DFT results

Hf2TiPd4Sb4 (I-42m); DFT-r2SCAN; bulk modulus 116 GPa
LaRhAuGa2 (P4/nmm); DFT-r2SCAN; colour CIELAB (L*) 80; colour CIELAB (a*) -4; colour CIELAB (b*) 4; colour CIELAB (C*) 6